Calculated properties

compound  space group  method  result
KLi<sub>2</sub>TiCl<sub>6</sub>  P-1, #2  r²SCAN+U+rVV10 shifted to the HSE06 gap  589 nm refractive index for polarization 33° off the c-axis 1.70; refractive index at 589 nm in a direction 61° from the b axis 1.72; principal refractive index at 589 nm (29° from a) 1.73
Sr3AcMn2O8  Amm2  r²SCAN+U  g(E<sub>F</sub>) 0.046 per eV per atom